crystal, space group, system, method, remark, result
MgP2, P43212, "Se on the P site, 8b site (0.02, 0.02, 0.63)", hybrid DFT (HSE06), further charges may be stable, ε(−/+) − E_v 1.53 eV; E_c − ε(−/+) 0.63 eV
Cs3B6H12Se4Br, P63mc, Ba on the Cs site, hybrid DFT (HSE06), -, ε(−/+) − E_v 4.34 eV; E_c − ε(−/+) 1.28 eV
BaCu6Ge2S8, Pbcm, "Cu vacancy, site 8e at 0.44 0.59 0.55", r2SCAN with HSE06 band edges, -, ε(−/0) − E_v 0.09 eV; E_c − ε(−/0) 2.00 eV
ferroelectric orthorhombic HfO2, -, Ni on the Hf site, r2SCAN with HSE06 band edges, -, ε(+/2+) − E_v 0.87 eV; E_c − ε(+/2+) 5.21 eV; ε(0/+) − E_v 0.95 eV; E_c − ε(0/+) 5.14 eV; ε(−/0) − E_v 1.37 eV; E_c − ε(−/0) 4.72 eV